CuInP2S6-type monolayer CuInP2S6, at -4% biaxial strain, in a form with the mobile ion in the middle plane, moved towards the other metal, on the polar form's lattice
functional: GGA-PBEsol
remark: not checked against measurements
energy relative to the polar phase: 89.97 meV per 10-atom cell